Relaxed structures from a DFT study of the reaction O-H* + Pd(acac)2 → O-Pd(acac)* + Hacac (first ligand exchange) on α-cristobalite SiO2(101) with 4.9 single silanols per nm²

They can include metastable forms, forms that only their symmetry keeps from distorting, and reference structures, such as a clean host or a free molecule. Many lattices were held, and may come from another functional. Learned potentials proposed many of the starting structures, and made any amorphous part.

A slab (10 C, 30 H, 68 O, 1 Pd and 32 Si atoms), relaxed in r2SCAN+rVV10 with the first 40 atoms held:
141
Lattice="12.8567 0 0 -2.0524 12.6918 0 0 0 27.5" pbc="T T F"
H 7.08 2.814 6
H 3.353 5.987 6
H -0.375 9.16 6
H 8.755 12.333 6
H 1.73 0.184 6.474
H 10.859 3.357 6.474
H 7.132 6.53 6.474
H 3.405 9.703 6.474
O 5.86 1.102 7.332
O 2.133 4.275 7.332
O 11.262 7.448 7.332
O 7.535 10.621 7.332
Si 6.589 2.542 7.355
Si 2.862 5.715 7.355
Si -0.866 8.888 7.355
Si 8.264 12.061 7.355
Si 2.254 0.295 7.843
O 9.267 0.518 7.773
Si 11.383 3.467 7.843
O 5.539 3.691 7.773
Si 7.656 6.64 7.843
O 1.812 6.864 7.773
Si 3.929 9.813 7.843
O 10.941 10.037 7.773
O 0 2.816 7.898
O 9.129 5.989 7.898
O 5.402 9.162 7.898
O 1.675 12.335 7.898
Si 5.232 0.017 8.345
O 2.383 1.84 8.29
Si 1.505 3.19 8.345
O 11.512 5.013 8.29
Si 10.634 6.363 8.345
O 7.785 8.186 8.29
Si 6.907 9.536 8.345
O 4.058 11.358 8.29
O 7.806 2.577 8.414
O 4.078 5.75 8.414
O 0.351 8.923 8.414
O 9.481 12.096 8.414
Si 9.107 1.72 8.849
Si 10.776 11.24 8.847
O 10.408 2.677 8.864
Si 5.375 4.891 8.856
O 6.681 5.844 8.867
Si 1.651 8.069 8.856
O 2.957 9.019 8.867
O -0.771 12.188 8.867
O 5.276 0.63 9.836
O 1.563 3.832 9.821
O 10.635 6.988 9.839
O 6.941 10.154 9.83
O 8.928 1.131 10.34
O 10.532 10.674 10.338
O 5.152 4.322 10.353
O 1.452 7.535 10.37
O 0.127 2.107 11.177
Si 0.891 3.533 11.249
Si 4.644 0.352 11.292
O 9.175 5.342 11.276
Si 9.984 6.743 11.296
O 5.526 8.475 11.285
Si 6.295 9.905 11.281
O 1.82 11.619 11.266
O 3.596 1.542 11.616
O -0.159 4.713 11.581
O 5.267 11.109 11.594
O 8.999 7.961 11.68
Si 11.079 10.857 11.848
Si 9.419 1.352 11.867
Si 5.642 4.489 11.889
Si 1.922 7.686 11.913
O -0.316 10.191 11.97
O 10.897 0.741 12.099
O 7.113 3.857 12.071
O 3.4 7.072 12.122
O 9.529 2.92 12.234
Si 12.446 1.1 12.335
O 5.743 6.042 12.321
O -1.627 12.413 12.261
O 5.801 0.384 12.419
O 2.035 3.533 12.395
Si 8.643 4.266 12.373
O 11.165 6.702 12.407
Si 4.949 7.45 12.401
O 2.004 9.222 12.421
O 7.462 9.948 12.396
Si 1.189 10.624 12.381
Si -0.373 5.826 12.736
O 8.381 0.572 12.819
Si 3.355 2.663 12.757
O 4.609 3.683 12.847
O 0.89 6.829 12.822
Si 8.787 9.115 12.807
Si 5.089 12.225 12.762
O 10.072 10.094 12.852
O -0.193 1.834 13.783
O 5.211 8.185 13.826
O 1.254 11.443 13.779
O 8.741 4.882 13.87
H 0.712 1.794 14.128
H -0.533 4.106 14.148
H 3.288 0.998 14.245
O 3.028 1.93 14.177
O -0.637 5.069 14.158
H 9.613 5.14 14.191
H 5.001 10.546 14.241
O 4.951 11.51 14.2
O 8.619 8.511 14.301
H -1.027 8.855 14.448
H 3.245 5.473 14.505
H 7.753 8.135 14.5
H 4.694 7.925 14.617
H 1.184 10.938 14.613
C 2.906 5.546 15.546
C -0.893 8.681 15.523
H 2.082 4.847 15.681
H 0.45 6.442 15.803
C 2.492 6.96 15.814
H 11.411 7.778 15.78
C 0.57 8.549 15.81
C 1.136 7.274 15.89
O 3.466 7.796 15.889
O 1.208 9.66 15.888
H -1.314 9.544 16.042
H 5.37 1.636 16.151
H 3.748 5.267 16.183
H 7.63 10.518 16.248
Pd 3.165 9.738 16.271
O 5.108 9.804 16.618
O 2.838 11.654 16.614
C 5.691 10.864 17.037
C 3.76 12.441 17.012
C 5.38 1.179 17.147
C 7.17 10.701 17.224
C 5.089 12.099 17.281
H 4.363 1.226 17.538
H 7.789 0.204 17.623
H 7.627 11.581 17.675
H 6.056 1.751 17.782
H 7.367 9.821 17.841

A slab (10 C, 30 H, 68 O, 1 Pd and 32 Si atoms), relaxed in r2SCAN+rVV10 with the first 40 atoms held:
141
Lattice="12.8567 0 0 -2.0524 12.6918 0 0 0 27.5" pbc="T T F"
H 7.08 2.814 6
H 3.353 5.987 6
H -0.375 9.16 6
H 8.755 12.333 6
H 1.73 0.184 6.474
H 10.859 3.357 6.474
H 7.132 6.53 6.474
H 3.405 9.703 6.474
O 5.86 1.102 7.332
O 2.133 4.275 7.332
O 11.262 7.448 7.332
O 7.535 10.621 7.332
Si 6.589 2.542 7.355
Si 2.862 5.715 7.355
Si -0.866 8.888 7.355
Si 8.264 12.061 7.355
Si 2.254 0.295 7.843
O 9.267 0.518 7.773
Si 11.383 3.467 7.843
O 5.539 3.691 7.773
Si 7.656 6.64 7.843
O 1.812 6.864 7.773
Si 3.929 9.813 7.843
O 10.941 10.037 7.773
O 0 2.816 7.898
O 9.129 5.989 7.898
O 5.402 9.162 7.898
O 1.675 12.335 7.898
Si 5.232 0.017 8.345
O 2.383 1.84 8.29
Si 1.505 3.19 8.345
O 11.512 5.013 8.29
Si 10.634 6.363 8.345
O 7.785 8.186 8.29
Si 6.907 9.536 8.345
O 4.058 11.358 8.29
O 7.806 2.577 8.414
O 4.078 5.75 8.414
O 0.351 8.923 8.414
O 9.481 12.096 8.414
Si 9.109 1.722 8.849
Si 1.644 8.064 8.845
Si 10.776 11.238 8.848
O 10.409 2.679 8.863
Si 5.377 4.896 8.863
O 6.684 5.844 8.864
O 2.954 9.013 8.869
O -0.772 12.187 8.866
O 1.554 3.844 9.816
O 10.667 7 9.827
O 6.965 10.134 9.838
O 5.261 0.6 9.855
O 8.94 1.156 10.349
O 1.385 7.466 10.321
O 10.52 10.674 10.336
O 5.183 4.381 10.387
O 0.15 2.109 11.185
Si 0.894 3.545 11.25
O 9.176 5.343 11.216
Si 4.653 0.359 11.335
Si 9.991 6.742 11.264
O 5.486 8.489 11.276
Si 6.304 9.889 11.284
O 1.79 11.653 11.358
O -0.166 4.716 11.595
O 8.989 7.954 11.615
O 5.319 11.134 11.575
O 3.664 1.596 11.665
Si 1.888 7.651 11.841
Si 11.07 10.845 11.848
Si 9.438 1.387 11.873
Si 5.642 4.574 11.933
O -0.332 10.166 11.948
O 3.357 6.999 11.999
O 10.914 0.782 12.112
O 7.116 3.95 12.157
Si 12.473 1.103 12.348
O 9.524 2.955 12.252
O 2.037 9.201 12.254
O -1.629 12.401 12.26
O 2.047 3.571 12.38
Si 8.667 4.317 12.368
O 5.733 6.127 12.394
O 11.143 6.699 12.401
Si 4.849 7.488 12.384
O 7.444 9.882 12.431
Si 1.173 10.569 12.399
O 5.828 0.352 12.453
Si -0.39 5.839 12.739
O 8.397 0.615 12.827
Si 3.365 2.723 12.787
O 0.87 6.852 12.82
Si 8.799 9.065 12.783
O 10.039 10.096 12.842
Si 5.144 12.226 12.76
O 4.614 3.755 12.881
O -0.141 1.827 13.793
O 8.866 5.006 13.835
O 4.879 8.272 13.812
O 1.142 11.132 13.902
H 0.762 1.756 14.141
H 9.778 5.075 14.149
O 2.982 2.045 14.21
H -0.456 4.154 14.199
O -0.675 5.097 14.168
O 8.697 8.356 14.239
H 5.208 10.503 14.169
O 5.104 11.464 14.189
H 8.349 7.458 14.262
H 4.048 8.37 14.317
H 3.539 1.315 14.554
H 2.828 6.461 14.847
H 0.177 10.652 14.812
H 6.096 2.448 14.862
O 2.436 8.907 15.184
Pd 2.525 10.92 15.35
O 4.736 0.21 15.408
O -0.586 10.453 15.508
C 1.58 8.047 15.577
H 1.347 5.896 15.651
C 2.133 6.649 15.668
C 5.742 2.276 15.885
H 4.761 2.75 15.961
C 0.248 8.222 16.003
H 10.104 8.955 15.995
C -0.664 9.278 16.042
C 5.632 0.799 16.118
H -0.17 7.309 16.411
H 6.436 2.744 16.581
H 2.696 6.563 16.604
C 10.892 9.072 16.747
O 3.828 10.582 16.792
C 6.49 0.187 17.028
H 10.655 9.968 17.326
C 4.526 11.512 17.312
H 10.9 8.198 17.396
H 7.182 0.836 17.549
H 6.362 10.546 17.74
C 5.553 11.03 18.295
H 5.97 11.846 18.884
H 5.112 10.279 18.952

A slab (10 C, 30 H, 68 O, 1 Pd and 32 Si atoms), relaxed in r2SCAN+rVV10 with the first 40 atoms held:
141
Lattice="12.8567 0 0 -2.0524 12.6918 0 0 0 27.5" pbc="T T F"
H 7.08 2.814 6
H 3.353 5.987 6
H -0.375 9.16 6
H 8.755 12.333 6
H 1.73 0.184 6.474
H 10.859 3.357 6.474
H 7.132 6.53 6.474
H 3.405 9.703 6.474
O 5.86 1.102 7.332
O 2.133 4.275 7.332
O 11.262 7.448 7.332
O 7.535 10.621 7.332
Si 6.589 2.542 7.355
Si 2.862 5.715 7.355
Si -0.866 8.888 7.355
Si 8.264 12.061 7.355
Si 2.254 0.295 7.843
O 9.267 0.518 7.773
Si 11.383 3.467 7.843
O 5.539 3.691 7.773
Si 7.656 6.64 7.843
O 1.812 6.864 7.773
Si 3.929 9.813 7.843
O 10.941 10.037 7.773
O 0 2.816 7.898
O 9.129 5.989 7.898
O 5.402 9.162 7.898
O 1.675 12.335 7.898
Si 5.232 0.017 8.345
O 2.383 1.84 8.29
Si 1.505 3.19 8.345
O 11.512 5.013 8.29
Si 10.634 6.363 8.345
O 7.785 8.186 8.29
Si 6.907 9.536 8.345
O 4.058 11.358 8.29
O 7.806 2.577 8.414
O 4.078 5.75 8.414
O 0.351 8.923 8.414
O 9.481 12.096 8.414
Si 9.107 1.72 8.849
Si 10.776 11.24 8.846
O 10.408 2.677 8.864
Si 5.375 4.891 8.856
O 6.681 5.844 8.867
Si 1.651 8.069 8.855
O 2.957 9.018 8.867
O -0.771 12.188 8.867
O 5.274 0.629 9.836
O 1.563 3.831 9.822
O 10.633 6.988 9.838
O 6.943 10.153 9.83
O 8.928 1.132 10.34
O 10.529 10.674 10.337
O 5.156 4.323 10.354
O 1.446 7.535 10.368
O 0.121 2.107 11.176
Si 0.887 3.532 11.248
Si 4.64 0.351 11.291
O 9.169 5.344 11.276
Si 9.98 6.745 11.296
O 5.52 8.477 11.281
Si 6.291 9.905 11.279
O 1.813 11.618 11.264
O 3.594 1.543 11.614
O -0.163 4.712 11.578
O 5.265 11.113 11.585
O 8.997 7.965 11.678
Si 11.074 10.857 11.847
Si 9.415 1.354 11.868
Si 5.639 4.494 11.892
Si 1.915 7.685 11.911
O -0.322 10.189 11.969
O 10.893 0.743 12.103
O 7.11 3.864 12.086
O 3.393 7.071 12.114
O 9.524 2.922 12.234
Si 12.442 1.101 12.336
O 5.737 6.048 12.322
O -1.631 12.414 12.26
O 5.795 0.379 12.419
O 2.029 3.532 12.396
Si 8.642 4.27 12.377
O 11.161 6.703 12.406
Si 4.94 7.454 12.397
O 1.998 9.222 12.419
O 7.455 9.946 12.398
Si 1.183 10.624 12.378
Si -0.38 5.824 12.733
O 8.374 0.575 12.819
Si 3.352 2.663 12.755
O 4.602 3.688 12.846
O 0.886 6.826 12.82
Si 8.782 9.115 12.807
Si 5.086 12.223 12.759
O 10.065 10.099 12.852
O -0.194 1.835 13.783
O 5.19 8.194 13.821
O 1.244 11.447 13.775
O 8.754 4.886 13.873
H 0.711 1.795 14.127
H -0.538 4.101 14.142
H 3.281 0.991 14.235
O 3.029 1.927 14.175
O -0.65 5.063 14.152
H 9.631 5.125 14.194
H 4.963 10.532 14.221
O 4.958 11.497 14.192
O 8.622 8.509 14.3
H 3.196 5.484 14.489
H 7.761 8.124 14.503
H -1.101 8.94 14.496
H 4.661 7.938 14.606
H 1.15 10.947 14.609
C 2.852 5.557 15.528
C -0.951 8.696 15.555
H 2.027 4.858 15.659
H 0.396 6.453 15.81
C 2.438 6.971 15.796
H 11.363 7.775 15.762
C 0.516 8.56 15.816
C 1.082 7.285 15.888
O 3.412 7.807 15.862
O 1.156 9.671 15.888
H 5.226 1.613 16.143
H -1.37 9.521 16.135
H 3.692 5.278 16.169
H 7.576 10.561 16.18
Pd 3.117 9.746 16.258
O 5.058 9.798 16.603
O 2.801 11.663 16.601
C 5.65 10.857 17.011
C 3.728 12.445 16.998
C 5.348 1.182 17.143
C 7.131 10.691 17.173
C 5.056 12.096 17.259
H 7.763 0.198 17.594
H 4.374 1.228 17.634
H 6.075 1.777 17.693
H 7.342 9.783 17.741
H 7.59 11.551 17.658

A slab (10 C, 30 H, 68 O, 1 Pd and 32 Si atoms), relaxed in r2SCAN+rVV10 with the first 40 atoms held:
141
Lattice="12.8567 0 0 -2.0524 12.6918 0 0 0 27.5" pbc="T T F"
H 7.08 2.814 6
H 3.353 5.987 6
H -0.375 9.16 6
H 8.755 12.333 6
H 1.73 0.184 6.474
H 10.859 3.357 6.474
H 7.132 6.53 6.474
H 3.405 9.703 6.474
O 5.86 1.102 7.332
O 2.133 4.275 7.332
O 11.262 7.448 7.332
O 7.535 10.621 7.332
Si 6.589 2.542 7.355
Si 2.862 5.715 7.355
Si -0.866 8.888 7.355
Si 8.264 12.061 7.355
Si 2.254 0.295 7.843
O 9.267 0.518 7.773
Si 11.383 3.467 7.843
O 5.539 3.691 7.773
Si 7.656 6.64 7.843
O 1.812 6.864 7.773
Si 3.929 9.813 7.843
O 10.941 10.037 7.773
O 0 2.816 7.898
O 9.129 5.989 7.898
O 5.402 9.162 7.898
O 1.675 12.335 7.898
Si 5.232 0.017 8.345
O 2.383 1.84 8.29
Si 1.505 3.19 8.345
O 11.512 5.013 8.29
Si 10.634 6.363 8.345
O 7.785 8.186 8.29
Si 6.907 9.536 8.345
O 4.058 11.358 8.29
O 7.806 2.577 8.414
O 4.078 5.75 8.414
O 0.351 8.923 8.414
O 9.481 12.096 8.414
Si 9.107 1.721 8.848
Si 10.776 11.239 8.849
O 10.408 2.678 8.864
Si 5.374 4.888 8.851
O 6.679 5.843 8.867
Si 1.655 8.069 8.859
O 2.956 9.024 8.865
O -0.772 12.188 8.868
O 5.269 0.645 9.828
O 1.562 3.838 9.819
O 10.638 6.992 9.837
O 6.907 10.161 9.828
O 8.935 1.14 10.343
O 5.15 4.271 10.327
O 10.534 10.68 10.345
O 1.494 7.536 10.38
O 0.124 2.13 11.188
Si 0.888 3.557 11.249
Si 4.63 0.383 11.28
O 9.147 5.384 11.283
Si 9.978 6.772 11.294
O 5.507 8.527 11.346
Si 6.279 9.953 11.299
O 1.812 11.647 11.27
O 3.576 1.571 11.595
O -0.159 4.741 11.573
O 5.267 11.175 11.606
O 9.009 8.007 11.662
Si 9.431 1.392 11.863
Si 5.649 4.474 11.854
Si 1.944 7.707 11.93
Si 11.078 10.87 11.855
O -0.314 10.213 11.98
O 10.898 0.765 12.115
O 7.116 3.835 12.057
O 9.555 2.964 12.206
O 5.765 6.04 12.201
O 3.417 7.105 12.205
Si 12.448 1.119 12.343
O -1.63 12.43 12.26
O 5.79 0.443 12.401
O 2.032 3.564 12.396
Si 8.635 4.286 12.364
O 11.156 6.719 12.409
Si 4.989 7.439 12.431
O 2.007 9.249 12.419
O 7.483 10.018 12.37
Si 1.193 10.648 12.385
Si 3.351 2.686 12.745
Si -0.374 5.851 12.73
O 8.38 0.645 12.832
O 4.609 3.702 12.836
O 0.886 6.858 12.818
Si 8.776 9.149 12.796
Si 5.084 12.3 12.759
O 10.078 10.11 12.871
O -0.185 1.845 13.795
O 1.259 11.466 13.786
O 8.709 4.877 13.872
O 5.379 8.009 13.892
H 0.725 1.82 14.127
H -0.54 4.13 14.142
H 3.269 1.001 14.206
O 3.033 1.941 14.162
O -0.623 5.094 14.154
H 9.556 5.215 14.184
O 4.928 11.535 14.166
O 8.544 8.519 14.271
H 7.64 8.207 14.425
H -0.926 8.971 14.389
H 3.194 5.478 14.47
H 1.23 10.955 14.62
H 4.794 7.883 14.663
H 5.223 11.961 14.983
C 2.891 5.551 15.522
C -0.821 8.787 15.465
H 2.057 4.868 15.679
H 0.452 6.506 15.744
H 11.452 7.898 15.702
C 2.507 6.971 15.802
C 0.63 8.609 15.785
C 1.157 7.318 15.857
O 3.499 7.781 15.906
O 1.297 9.701 15.9
H -1.228 9.657 15.983
H 3.748 5.259 16.131
H 5.326 1.574 16.218
H 7.731 10.272 16.157
Pd 3.248 9.715 16.313
O 5.188 9.702 16.697
O 2.982 11.638 16.702
C 5.837 10.756 16.986
C 3.945 12.411 17.008
C 7.316 10.552 17.131
C 5.296 12.047 17.135
C 5.6 1.155 17.192
H 8.04 0.143 17.406
H 7.822 11.445 17.496
H 6.401 1.754 17.622
H 4.711 1.208 17.824
H 7.503 9.716 17.808

A slab (10 C, 30 H, 68 O, 1 Pd and 32 Si atoms), relaxed in r2SCAN+rVV10 with the first 40 atoms held:
141
Lattice="12.8567 0 0 -2.0524 12.6918 0 0 0 27.5" pbc="T T F"
H 7.08 2.814 6
H 3.353 5.987 6
H -0.375 9.16 6
H 8.755 12.333 6
H 1.73 0.184 6.474
H 10.859 3.357 6.474
H 7.132 6.53 6.474
H 3.405 9.703 6.474
O 5.86 1.102 7.332
O 2.133 4.275 7.332
O 11.262 7.448 7.332
O 7.535 10.621 7.332
Si 6.589 2.542 7.355
Si 2.862 5.715 7.355
Si -0.866 8.888 7.355
Si 8.264 12.061 7.355
Si 2.254 0.295 7.843
O 9.267 0.518 7.773
Si 11.383 3.467 7.843
O 5.539 3.691 7.773
Si 7.656 6.64 7.843
O 1.812 6.864 7.773
Si 3.929 9.813 7.843
O 10.941 10.037 7.773
O 0 2.816 7.898
O 9.129 5.989 7.898
O 5.402 9.162 7.898
O 1.675 12.335 7.898
Si 5.232 0.017 8.345
O 2.383 1.84 8.29
Si 1.505 3.19 8.345
O 11.512 5.013 8.29
Si 10.634 6.363 8.345
O 7.785 8.186 8.29
Si 6.907 9.536 8.345
O 4.058 11.358 8.29
O 7.806 2.577 8.414
O 4.078 5.75 8.414
O 0.351 8.923 8.414
O 9.481 12.096 8.414
Si 5.381 4.895 8.849
Si 9.101 1.719 8.85
O 10.409 2.669 8.867
O 6.682 5.851 8.864
Si 1.65 8.065 8.857
O 2.955 9.018 8.866
Si 10.778 11.241 8.854
O -0.771 12.19 8.867
O 5.252 0.63 9.837
O 1.539 3.796 9.839
O 10.68 7.004 9.823
O 6.94 10.173 9.825
O 8.856 1.154 10.343
O 5.203 4.331 10.349
O 1.45 7.495 10.359
O 10.551 10.694 10.356
O 9.266 5.27 11.196
O 5.439 8.505 11.193
Si 4.593 0.397 11.29
O 0.091 2.118 11.265
Si 0.89 3.529 11.29
Si 10.012 6.707 11.254
Si 6.251 9.907 11.253
O 1.745 11.675 11.286
O 3.596 1.626 11.606
O -0.133 4.743 11.607
O 8.949 7.876 11.589
O 5.246 11.117 11.6
Si 9.371 1.322 11.867
Si 5.686 4.553 11.879
Si 1.917 7.69 11.899
Si 11.026 10.85 11.897
O 10.837 0.669 12.011
O 7.159 3.941 12.122
O 3.395 7.083 12.132
O -0.356 10.226 12.071
O 9.514 2.875 12.294
O 5.802 6.121 12.261
O 2.017 9.25 12.305
O 5.761 0.396 12.41
Si 12.355 1.1 12.383
O 2.038 3.545 12.426
Si 8.713 4.275 12.359
O 11.162 6.733 12.393
Si 4.938 7.481 12.352
O 7.401 9.87 12.394
Si 1.172 10.629 12.391
O -1.737 12.393 12.379
Si 8.725 9.003 12.729
O 8.347 0.538 12.844
Si 3.406 2.739 12.777
O 4.633 3.79 12.824
Si -0.376 5.86 12.752
O 0.882 6.877 12.849
O 9.984 10.009 12.811
Si 5.026 12.223 12.766
O 12.479 1.893 13.79
O 8.946 5.012 13.801
O 5.153 8.205 13.803
O 1.224 11.284 13.869
H 9.852 4.961 14.144
O 3.372 2.068 14.239
O -0.72 5.122 14.165
H 8.651 7.324 14.2
H 6.053 8.155 14.156
O 8.419 8.263 14.154
H 4.913 10.531 14.22
O 4.772 11.487 14.192
H -0.415 4.207 14.263
H 2.061 11.446 14.319
H 8.463 12.1 14.309
H 2.725 1.381 14.453
H 12.461 1.384 14.629
H 0.183 8.747 15.201
C 8.539 11.761 15.348
H 8.06 10.784 15.423
H 1.836 4.89 15.566
H 9.999 9.603 15.695
C 9.979 11.706 15.762
O 12.583 0.17 15.923
C 10.604 10.475 15.909
H 7.999 12.485 15.962
C -0.372 8.843 16.142
H -1.167 8.097 16.151
C -0.903 10.244 16.225
Pd 1.626 0.37 16.508
O 1.253 2.319 16.458
H 6.05 1.388 16.647
C 1.678 4.611 16.615
O -0.043 11.117 16.556
C 2.123 3.19 16.8
H 0.612 4.708 16.823
O 3.52 0.562 17.032
H 0.332 8.657 16.955
H 2.249 5.3 17.236
C 4.055 1.693 17.28
C 3.421 2.938 17.252
H 4.028 3.802 17.491
C 5.523 1.614 17.58
H 5.911 2.547 17.986
H 5.719 0.792 18.271

A slab (10 C, 30 H, 68 O, 1 Pd and 32 Si atoms), relaxed in r2SCAN+rVV10 with the first 40 atoms held:
141
Lattice="12.8567 0 0 -2.0524 12.6918 0 0 0 27.5" pbc="T T F"
H 7.08 2.814 6
H 3.353 5.987 6
H -0.375 9.16 6
H 8.755 12.333 6
H 1.73 0.184 6.474
H 10.859 3.357 6.474
H 7.132 6.53 6.474
H 3.405 9.703 6.474
O 5.86 1.102 7.332
O 2.133 4.275 7.332
O 11.262 7.448 7.332
O 7.535 10.621 7.332
Si 6.589 2.542 7.355
Si 2.862 5.715 7.355
Si -0.866 8.888 7.355
Si 8.264 12.061 7.355
Si 2.254 0.294 7.843
O 9.266 0.518 7.774
Si 11.383 3.467 7.843
O 5.539 3.691 7.774
Si 7.656 6.64 7.843
O 1.812 6.864 7.774
Si 3.929 9.813 7.843
O 10.942 10.037 7.774
O 0 2.816 7.898
O 9.129 5.989 7.898
O 5.402 9.162 7.898
O 1.675 12.335 7.898
Si 5.232 0.017 8.345
O 2.383 1.84 8.29
Si 1.505 3.19 8.345
O 11.512 5.013 8.29
Si 10.634 6.363 8.345
O 7.785 8.186 8.29
Si 6.907 9.536 8.345
O 4.058 11.358 8.29
O 7.806 2.577 8.414
O 4.078 5.75 8.414
O 0.351 8.923 8.414
O 9.48 12.096 8.414
Si 9.1 1.717 8.842
O 10.408 2.668 8.868
Si 5.379 4.891 8.851
O 6.68 5.85 8.865
Si 1.651 8.066 8.856
O 2.955 9.02 8.868
Si 10.78 11.242 8.855
O -0.77 12.192 8.867
O 5.271 0.656 9.821
O 1.59 3.821 9.825
O 10.645 6.987 9.841
O 6.905 10.176 9.827
O 8.855 1.104 10.314
O 5.197 4.294 10.339
O 1.45 7.509 10.362
O 10.58 10.711 10.37
O 0.127 2.146 11.202
Si 4.638 0.404 11.276
Si 0.929 3.553 11.264
O 9.207 5.343 11.291
Si 10.009 6.749 11.308
O 5.492 8.516 11.292
Si 6.273 9.935 11.291
O 1.829 11.661 11.274
O 3.592 1.589 11.602
O -0.097 4.764 11.561
O 9.023 7.97 11.682
O 5.259 11.139 11.659
Si 9.418 1.314 11.811
O 10.886 0.655 11.936
Si 5.694 4.505 11.867
Si 1.945 7.681 11.896
Si 11.084 10.902 11.898
O 7.157 3.862 12.1
O 3.419 7.065 12.101
O -0.301 10.267 12.08
O 9.571 2.881 12.155
O 5.817 6.074 12.222
Si 12.385 1.127 12.304
O 2.035 9.236 12.338
O -1.652 12.458 12.345
O 5.81 0.457 12.384
O 2.055 3.54 12.424
Si 8.703 4.232 12.363
O 11.192 6.712 12.419
Si 4.965 7.436 12.385
O 7.464 9.952 12.378
Si 1.239 10.644 12.384
Si -0.335 5.848 12.739
O 8.425 0.563 12.84
Si 3.406 2.703 12.768
O 4.636 3.749 12.824
Si 8.782 9.12 12.805
Si 5.072 12.294 12.785
O 0.916 6.87 12.854
O 10.059 10.118 12.868
O 12.45 1.966 13.704
O 1.476 11.397 13.811
O 8.905 4.768 13.882
O 5.099 8.032 13.889
H -0.413 4.074 14.065
H 9.822 4.918 14.145
O -0.596 5.026 14.127
H 3.261 1.008 14.214
O 3.266 1.975 14.209
H 5.99 8.206 14.221
O 8.47 8.465 14.247
O 4.894 11.686 14.277
H 12.214 1.502 14.528
H 4.009 11.362 14.48
H 1.095 10.976 14.612
H 2.518 8.905 14.834
H 9.084 8.659 14.981
H 7.17 12.206 15.268
H 9.572 6.467 15.709
H 2.36 7.397 15.747
C 2.136 8.462 15.758
O 0.345 9.975 15.843
H 1.886 2.295 15.913
C 0.669 8.729 15.89
O 10.538 8.785 16.005
Pd -1.544 10.611 15.985
O 9.422 11.175 16.042
H 0.223 6.675 16.116
C -0.215 7.663 16.067
C 11.247 7.723 16.124
H 11.042 5.584 16.225
O -0.787 12.437 16.174
C 9.062 12.38 16.227
C 7.582 12.598 16.2
H 9.366 0.957 16.298
C 10.445 6.483 16.366
C 0.532 0.749 16.456
C 11.981 0.774 16.452
H 2.668 8.94 16.585
H 11.513 1.719 16.701
C 1.282 2.005 16.778
H 7.119 12.024 17.008
H 0.614 2.818 17.058
H 10.07 6.513 17.394
H 1.977 1.802 17.597

A slab (5 C, 22 H, 66 O, 1 Pd and 32 Si atoms), relaxed in r2SCAN+rVV10 with the first 40 atoms held:
126
Lattice="12.8567 0 0 -2.0524 12.6918 0 0 0 27.5" pbc="T T F"
H 7.08 2.814 6
H 3.353 5.987 6
H -0.375 9.16 6
H 8.755 12.333 6
H 1.73 0.184 6.474
H 10.859 3.357 6.474
H 7.132 6.53 6.474
H 3.405 9.703 6.474
O 5.86 1.102 7.332
O 2.133 4.275 7.332
O 11.262 7.448 7.332
O 7.535 10.621 7.332
Si 6.589 2.542 7.355
Si 2.862 5.715 7.355
Si -0.866 8.888 7.355
Si 8.264 12.061 7.355
Si 2.254 0.295 7.843
O 9.267 0.518 7.773
Si 11.383 3.467 7.843
O 5.539 3.691 7.773
Si 7.656 6.64 7.843
O 1.812 6.864 7.773
Si 3.929 9.813 7.843
O 10.941 10.037 7.773
O 0 2.816 7.898
O 9.129 5.989 7.898
O 5.402 9.162 7.898
O 1.675 12.335 7.898
Si 5.232 0.017 8.345
O 2.383 1.84 8.29
Si 1.505 3.19 8.345
O 11.512 5.013 8.29
Si 10.634 6.363 8.345
O 7.785 8.186 8.29
Si 6.907 9.536 8.345
O 4.058 11.358 8.29
O 7.806 2.577 8.414
O 4.078 5.75 8.414
O 0.351 8.923 8.414
O 9.481 12.096 8.414
Si 9.106 1.721 8.85
O 10.408 2.676 8.866
Si 5.375 4.889 8.853
O 6.679 5.846 8.867
Si 1.649 8.066 8.853
O 2.958 9.014 8.867
Si 10.784 11.239 8.854
O -0.775 12.198 8.863
O 5.29 0.689 9.802
O 1.552 3.833 9.824
O 10.646 6.992 9.833
O 6.89 10.151 9.846
O 5.16 4.294 10.34
O 1.426 7.496 10.348
O 8.926 1.144 10.353
O 10.603 10.673 10.355
O 1.8 11.641 11.117
Si 4.584 0.385 11.213
O 0.07 2.175 11.207
Si 0.884 3.575 11.263
O 9.172 5.362 11.269
Si 9.989 6.761 11.287
Si 6.29 9.904 11.323
O 5.491 8.496 11.35
O 3.538 1.57 11.535
O -0.12 4.792 11.601
O 9.001 7.988 11.639
O 5.265 11.103 11.72
Si 9.429 1.38 11.874
Si 5.641 4.459 11.877
Si 1.928 7.707 11.873
Si -1.727 10.892 11.876
O 10.888 0.754 12.134
O 7.123 3.848 12.075
O 3.388 7.042 12.063
O -0.255 10.286 12.092
O 9.535 2.944 12.247
O -1.624 12.463 12.246
O 5.76 0.455 12.332
O 5.755 6.018 12.279
O 2.088 9.263 12.26
Si 12.439 1.136 12.358
O 2.028 3.546 12.408
Si 8.643 4.291 12.37
O 11.157 6.737 12.406
Si 4.925 7.393 12.403
O 7.478 9.95 12.416
Si 1.297 10.686 12.358
Si 3.338 2.646 12.731
Si 5.031 12.342 12.723
O 8.376 0.6 12.839
O 4.612 3.644 12.826
Si -0.359 5.904 12.753
O 0.885 6.935 12.848
Si 8.826 9.122 12.791
O 10.084 10.13 12.845
O 1.639 11.489 13.704
O -0.19 1.839 13.816
O 8.75 4.93 13.861
O 5.179 7.895 13.928
H 3.297 0.902 14.124
O 3.028 1.839 14.109
H 0.715 1.77 14.158
H -0.422 4.224 14.225
H 9.636 5.132 14.187
O -0.625 5.168 14.184
H 4.745 8.699 14.243
O 8.693 8.465 14.266
O 4.692 11.788 14.261
H 8.023 7.78 14.36
H 5.425 11.461 14.801
Pd 3.018 10.615 14.874
O 1.562 9.444 15.429
H 0.541 6.811 15.712
O 4.412 9.808 16.021
C 1.746 8.475 16.238
H -0.371 8.209 16.283
C 0.533 7.623 16.448
H 6.069 7.847 16.751
C 4.173 8.782 16.762
C 2.945 8.142 16.889
H 0.525 7.177 17.443
H 2.911 7.281 17.544
C 5.375 8.263 17.488
H 5.888 9.084 17.994
H 5.113 7.489 18.207
